Ti(CH3CH(CH3)O) adsorbed on Al-terminated γ-TiAl(110) was studied in rev-vdW-DF2 (remark: this method missed its lab check), where its formation energy referenced to solid Ti and gas-phase CH4, H2O and H2 equals 0.56 eV.

Within HSE06, interstitial Ga (Ga_i) in monoclinic gallium(III) oxide (charge +2, spin 1/2, about Cs symmetry, nucleus: O with 3 Ga at 1.82 to 1.84 Å, 1.82 Å from the atom with the most spin) (remark: this charge is never the stable one) is found to have a Fermi contact hyperfine coupling a_iso of ¹⁷O of -86.6 MHz, an electron–nuclear dipolar coupling constant T for ¹⁷O (A∥ = A_iso + 2T) of -7.96 MHz, a quadrupolar coupling constant χ of oxygen-17 of 6.14 MHz, an electric field gradient asymmetry parameter of 0.02, a Voronoi atomic spin population ρ of 0.057 electrons and an integrated s spin density inside the atomic PAW sphere of 0.010 electrons.

Within ωB97M-V/SMD//B3LYP-D4, GeCl3–OGeH3 + H2O (aqueous Ge–O cleavage, GeO2 cluster model) (3 further explicit waters, in pure water, associative path) (remark: this method missed its lab check; the vibrations don't confirm a saddle) is found to have a first transition-state free energy referenced to the reactants at infinite separation (germanium–oxygen bond formation, 25 °C) of 34.4 kJ mol⁻¹ and a free energy of the Ge–O bond-breaking transition state TS4 relative to the isolated reactants at 25 °C of 39.3 kJ mol⁻¹.

Within ωB97X-D3(BJ), gaseous AsOCl3⁻ (doublet, anion of: trichlorooxoarsenic) is found to have a lowest Hirshfeld spin population among the chlorine atoms of 0.12 and a highest Hirshfeld atomic spin density on any Cl atom of 0.26.

Within r2SCAN+rVV10, the coincidence interface of Al(111) with N-terminated TiN(111) (matched at 13:12 surface cells, rotated by 16.1°, TiN strained by -1.7% and -1.7%) (remark: not checked against measurements; an idealized interface; the clean interface may be only metastable) is found to have a work of cleaving inside the Al, leaving its interfacial layer attached of 2.47 J/m2.

A Zn atom (bonded to 4 O at 1.91 to 1.95 Å) in amorphous InGaZnO4 cooled from the melt at 270 K/ps (defect-free, quenched sample 3) was studied in HSE06 on r2SCAN geometries (remark: such values missed their lab check; a learned potential made the glass), where its QCC C_Q for Zn-67 equals 13.0 MHz.

Within PBEsol ΔSCF on HSE06 geometries, an N atom (bonded to 4 Ga at 1.94 to 1.95 Å; 5.0 Å from the defect's centre; 4.0 Å into the GaN from the interface at the Ga face (0001) of GaN) at interstitial H (charge -1; 5.2 Å into the GaN from the interface at the Ga face (0001) of GaN) in a stack of SiO2 on polar-face GaN (remark: atoms' shifts narrowly missed their lab check; one small model of the interface) is found to have a ΔE_B(N 1s) relative to the same atom in the defect-free system of -0.27 eV, a N 1s core-level shift in the initial-state approximation, with respect to the same atom in the absence of the defect of -0.29 eV and a ΔE_B^final(N 1s), screening term only, vs. the same atom without the defect of 0.02 eV.

Within ωB97M-V//ωB97X-D3(BJ), the gas-phase dissociative electron attachment e⁻ + In(OiPr) → In⁻ + OiPr (remark: not checked against measurements; an atom's spin-orbit lowering may be too small) is found to have a thermodynamic threshold energy at 0 K of 3.20 eV.